SevenNet-l3i5 (machine-learned potential) gives Co2FeAl (space group Fm-3m) (-3.6% uniaxial strain along [001], other dimensions held) a lowest optical phonon at the zone centre (negative if imaginary) of 195.8 cm⁻¹.